Computed values

Bi$_3$Zn$_2$Ti$_2$La$_4$AsO$_4$ in Fmm2, #42 | PBEsol | volume 21 Å³/atom
BaAs2Te2Se6 in P-1 | PET-OMat-S (machine-learned potential) | volume 33 Å³/atom
ZnBeS$_2$ in Cm, #8 | PBEsol (remark: doubtful: it relaxed to a cell whose proportions differ from the given one's by over 8%) | volume 17 Å³/atom
In3Al2As4Sb in Imm2 | r2SCAN | volume 27 Å³/atom
Rh2NiZn3 in P4/mmm | PBEsol | volume 13 Å³/atom
Si$_8$C$_2$Sn$_5$Ge in I$\bar{4}$2m, #121 | r2SCAN | volume 22 Å³/atom
TiScGe$_4$ in Amm2, #38 | r2SCAN | volume 17 Å³/atom
SnSrBaO$_4$ in Cmcm, #63 | rigid-ion Morse (force field) | volume 16 Å³/atom